Q: What does DFT-r2SCAN give for HfTaB4 (space group P6/mmm)?
A: The R(450 nm) is 44 %, the R(550 nm) is 57 %, the R(633 nm) is 61 % and the R(650 nm) is 62 %.

Q: What does DFT-r2SCAN give for monoclinic YPt3Si2 (space group C2/m)?
A: The average QTAIM atomic volume of Y is 14.4 Å3, the average QTAIM atomic volume of Pt is 21.2 Å3 and the average QTAIM atomic volume of Si is 11.2 Å3.

Task: estimate the DFT-r2SCAN result for cubic YScW4 (space group F-43m).
Answer: Y 4d partial density of states at the Fermi level per eV per Y atom 1.05, Sc 3d partial density of states at the Fermi level per eV per Sc atom 1.12 and W 5d partial density of states at the Fermi level per eV per W atom 0.79

Task: estimate the DFT-r2SCAN result for Sr2ZnTiS5 (space group Cmc21).
Answer: density 3.76 g/cc

Q: What does r2SCAN+rVV10 give for Cs3Np2OCl10 (space group I4/mmm)?
A: The magnitude of the spin contribution to the neptunium magnetic moment in the presence of SOC is 2.00 Bohr magnetons.

Task: estimate the r2SCAN+rVV10 result for RbNaHg2Br6 (space group R-3).
Answer: m_e* in the ab plane 0.51 m0 and m_e* along c 0.75 m0

Task: estimate the DFT-r2SCAN result for monoclinic La5Pd2Au5 (space group C2/m).
Answer: La 5d electron count per atom (filled states) 2.1, normalized first moment of the occupied La 5d projected density of states about E_F -2.46 eV, La 4f electron count per atom (filled states) 0.2, normalized first moment of the occupied La 4f projected density of states about E_F -2.43 eV, Pd 4d electron count per atom (filled states) 9.3 and normalized first moment of the occupied Pd 4d projected density of states about E_F -3.17 eV

Experiment gives FeI2 (P-3m1) a Curie-Weiss temperature of -23 K.
Q: What does r2SCAN+U+rVV10 give for monoclinic iron(II) iodide (FeI2) (space group C2/m)?
A: The Weiss constant θ is -0.74 K.